Simulation summary

CsAg(BF$_4$)$_2$ (space group R$\bar{3}$) was studied in r²SCAN with spin–orbit coupling, where its valence-band spin splitting Δ$_v$ equals 0.00 meV, its spin-splitting parameter α of the valence band equals 0.00 eV Å, its conduction-band spin splitting equals 0.00 meV and its linear spin-splitting coefficient of the conduction band equals 0.00 eV Å.

Zn$_2$BeCl$_6$ (space group C2/c) was studied in r²SCAN with spin–orbit coupling, where its valence-band spin splitting Δ$_v$ equals 0.00 meV, its spin-splitting parameter α of the valence band equals 0.00 eV Å, its conduction-band spin splitting equals 0.00 meV and its linear spin-splitting coefficient of the conduction band equals 0.00 eV Å.

C10H12Cl2N4O2Zn (space group P-1) was studied in r²SCAN with spin–orbit coupling, where its valence-band spin splitting Δ$_v$ equals 0.00 meV, its spin-splitting parameter α of the valence band equals 0.00 eV Å, its conduction-band spin splitting equals 0.00 meV and its linear spin-splitting coefficient of the conduction band equals 0.00 eV Å.

lithium barium phosphate (LiBaPO$_4$) (space group P6$_3$) was studied in r²SCAN with spin–orbit coupling, where its valence-band spin splitting Δ$_v$ equals 5 meV and its conduction-band spin splitting equals 0.00 meV.

Tl$_2$Ge$_2$S$_5$ (space group C2/c) was studied in r²SCAN with spin–orbit coupling, where its valence-band spin splitting Δ$_v$ equals 0.00 meV, its spin-splitting parameter α of the valence band equals 0.00 eV Å, its conduction-band spin splitting equals 0.00 meV and its linear spin-splitting coefficient of the conduction band equals 0.00 eV Å.

SrAgScTe3 (space group P21/m) was studied in r²SCAN with spin–orbit coupling, where its valence-band spin splitting Δ$_v$ equals 0.00 meV, its spin-splitting parameter α of the valence band equals 0.00 eV Å, its conduction-band spin splitting equals 0.00 meV and its linear spin-splitting coefficient of the conduction band equals 0.00 eV Å.

yttrium borate (YBO$_3$) (space group P$\bar{1}$) was studied in r²SCAN with spin–orbit coupling, where its valence-band spin splitting Δ$_v$ equals 0.00 meV, its spin-splitting parameter α of the valence band equals 0.00 eV Å, its conduction-band spin splitting equals 0.00 meV and its linear spin-splitting coefficient of the conduction band equals 0.00 eV Å.

LiCa$_2$InGe$_2$ (space group Pnma) was studied in r²SCAN with spin–orbit coupling, where its valence-band spin splitting Δ$_v$ equals 0.00 meV, its spin-splitting parameter α of the valence band equals 0.00 eV Å, its conduction-band spin splitting equals 0.00 meV and its linear spin-splitting coefficient of the conduction band equals 0.00 eV Å.